{"formula": "single F-for-O substitution in an amorphous InGaZnO4 model obtained by cooling at 270 K ps⁻¹", "case": "mean over 4 sites with 1 In + 1 Ga around the defect's anion", "xc": "HSE06", "remark": "a learned potential made the glass; not checked against measurements; a lower hop is often missed; one hop doesn't show how mobile it is", "lowest single-hop barrier (charge +1, F moves to another place) [eV]": 1.13}
{"formula": "amorphous phase of In2O3", "case": "reaction In-O + NH3 → In-NH2 + H-O of one molecule with one In-O bond, at one 2.1 Å bond picked for a low transition state, with the attacked In bonded to 5 O, and the leaving O to 4 In at angles of 109°, 122° and 123° to the bond", "xc": "PBE0-D3(BJ) on r2SCAN+rVV10 geometries", "remark": "the same calculation in r2SCAN+rVV10 missed its lab check on reaction energies; a learned potential made the glass; other bonds change too; the search is unsure in glasses with a metal; includes a lasting rearrangement of the glass", "reaction energy (from the free gas and the empty glass, negative if favourable) [eV]": 0.41}
{"formula": "CdTe (cadmium telluride)", "sg": "F-43m", "case": "in biaxial tension in (111), equal strains in the plane, free along its normal", "xc": "RPBE", "mean in-plane true stress (at 12% biaxial strain) [GPa]": 4.34, "mean in-plane true stress (at 14% biaxial strain) [GPa]": 4.57}
{"formula": "HfSe2 (hafnium diselenide)", "sg": "P-3m1", "case": "1T polytype", "xc": "r2SCAN+rVV10", "Bader charge of Se (on the site beside 3 Hf) [e]": -1.02, "Bader charge of Hf (on the site beside 6 Se) [e]": 2.03}
{"formula": "hydroxylated monoclinic HfO2(-111), with 2.3 terminal OH and 2.3 bridging OH per nm²", "case": "surface Hf atom (bonded to 6 O, and to Cl of the adsorbate; 1.5 Å below the adsorbate-free surface's top heavy atom; one of 2 alike) beside reacted SiMeCl3 (split into CH3Cl2Si (on Hf and O) and Cl (on Hf)), coverage 0.76 per nm²", "xc": "r2SCAN on r2SCAN+rVV10 geometries", "remark": "other products may be lower", "Bader charge of Hf (ground state) [e]": 2.62, "Bader charge of Hf (with the core hole, counting its charge) [e]": 2.75, "range of the initial-state Hf 4f7/2 shifts over the like atoms (highest less lowest) [eV]": 0.09}
{"formula": "cleavage of the Si–O bond by NH3 in water for the Si(OSiH3)3-OH cluster model of SiO2", "case": "3 further explicit waters, etchant at 1 mol/L, associative path", "xc": "PBE0-D3(BJ)/SMD//B3LYP-D4", "remark": "this method missed its lab check; the change with temperature is unreliable", "log10 of the Eyring rate per bond in s⁻¹ (80 °C, 1 mol/L of etchant)": -8.1}
{"formula": "F/Si(100)-(2×1) (1 ML, one F per dimer atom)", "case": "reacted ZrCp(NMe2)3 (split into C9H17FN2Zr (with F from the slab, on F) and C2H6N (on Si)), coverage 0.85 per nm²", "xc": "r2SCAN on r2SCAN+rVV10 geometries", "remark": "other products may be lower", "shift of the vacuum level by the adsorbate (relative to the adsorbate-free surface) [eV]": -1.24}
{"formula": "CO2(ads) on Ti5Si3(0001) with Si/Ti termination", "xc": "optB88-vdW//rev-vdW-DF2", "remark": "the same calculation in rev-vdW-DF2 missed its lab check; the program warned about an electronic state", "adsorption energy (negative if bound) [eV]": -2.25, "formation energy (against H2O(g), CH4(g) and H2(g)) [eV]": -0.38}
{"formula": "fluorite calcium fluoride", "case": "Cr_i diffusion, path: the lowest for long-range travel, charge +1", "xc": "PBEsol", "remark": "depends on the cell's size; not checked against measurements", "migration barrier [eV]": 1.42, "migration volume (positive if pressure raises the barrier) [Å³]": 12.9}
{"formula": "Ti2CN", "sg": "I41/amd", "case": "hafnium–vacancy pair moving on the titanium sublattice, an ordered alloy", "xc": "RPBE on r2SCAN geometries", "remark": "the same calculation in r2SCAN missed its lab check", "activation energy of diffusion at a fixed vacancy concentration [eV]": 4.22}
{"formula": "amorphous In-Ga-Zn oxide (In:Ga:Zn = 3:2:1)", "case": "O atom (bonded to 2 In and 2 Ga; 2.78 Å from the defect) at an O vacancy holding two H (charge 0; as two H on metals; the missing O was bonded to 2 In and 1 Ga; nearest metals Ga at 2.0 Å, In at 2.0 Å, In at 2.2 Å, Ga at 3.2 Å and Ga at 3.4 Å)", "xc": "LAK on r2SCAN geometries", "remark": "such values missed their lab check; a learned potential made the glass", "quadrupole coupling C_Q of ¹⁷O [MHz]": -1.47}
{"formula": "transition state of the gas-phase abstraction Ni(tmeda)Cl2 + Cl → Ni(CH3N(CH3)CH2CHN(CH3)CH3)Cl2 + HCl", "case": "doublet path; tmeda: tetramethylethylenediamine", "xc": "ωB97X-D3(BJ)", "remark": "spin-contaminated", "magnitude of the imaginary frequency [cm-1]": 592, "total Hirshfeld charge on the first reactant's atoms [e]": 0.23, "net spin population on the first reactant's atoms": 1.33}
{"formula": "monoclinic ZrO2", "sg": "P21/c", "case": "Ta on Zr's site next to interstitial O, charge 0, spin 1/2, about C1 symmetry, nucleus: O with 1 O at 2.03 Å and 3 Zr at 2.10 to 2.21 Å, 2.03 Å from the atom with the most spin", "xc": "PBEsol on HSE06 geometries", "remark": "this charge is never the stable one", "isotropic ¹⁷O hyperfine coupling a [MHz]": -33.8, "axial ¹⁷O hyperfine coupling b (A∥ = a + 2b) [MHz]": -63.1, "quadrupole coupling eQVzz/h of ¹⁷O [MHz]": -4.03, "net spin on the atom (in its Voronoi cell) [electrons]": 0.393}
{"formula": "amorphous In-Ga-Zn-O (In:Ga:Zn = 1:3:2)", "case": "O atom (bonded to 3 Ga; 2.09 Å from the defect) at an O vacancy with one H 3.9 Å away (charge -1; as H on metal; the missing O was bonded to 1 Ga and 3 Zn; the metals nearest to the vacant site are Ga at 1.6 Å, Zn at 1.6 Å, Ga at 2.0 Å, Ga at 3.2 Å and Ga at 3.3 Å)", "xc": "HSE06 on r2SCAN geometries", "remark": "such values missed their lab check; a learned potential made the glass; it may ionize in a larger cell; metals trap two of the electrons, and in HSE06 such forms are almost never as stable as charge +1", "quadrupole coupling C_Q of ¹⁷O [MHz]": 5.24}
{"formula": "polar orthorhombic Hf0.5Zr0.5O2 (space group Pca2_1) with 6.25% of the cations replaced by Ca and 12.5% by Ta", "case": "stress-free, one quasi-random Hf13Zr13Ta4Ca2O64 cell, single domain, axis 1 the long one and 3 along the polarization as counted from fluorite", "xc": "LDA", "remark": "not checked against measurements", "elastic constant C44 [GPa]": 86, "elastic constant C55 [GPa]": 92, "elastic constant C66 [GPa]": 130}
{"formula": "clean (100)-oriented TiN surface", "case": "Cl atom (in CH3AlCl; bonded to Al, and to Ti of the surface) of the adsorbed product of the step AlMe2Cl → AlMeCl* + Me*, coverage 0.86 per nm²", "xc": "r2SCAN ΔSCF on r2SCAN+rVV10 geometries", "remark": "not checked against measurements; the program warned about the relaxation's electronic state; the product may have lower forms", "core-level Cl 2p3/2 binding-energy shift (relative to Cl bonded to Al in gaseous AlMe2Cl, after adding the adsorbate-free surface's work function) [eV]": -3.01, "initial-state part of the Cl 2p3/2 shift (relative to Cl bonded to Al in gaseous AlMe2Cl, after adding the adsorbate-free surface's work function) [eV]": -0.53, "final-state (screening) part of the Cl 2p3/2 shift (relative to Cl bonded to Al in gaseous AlMe2Cl, after adding the adsorbate-free surface's work function) [eV]": -2.48}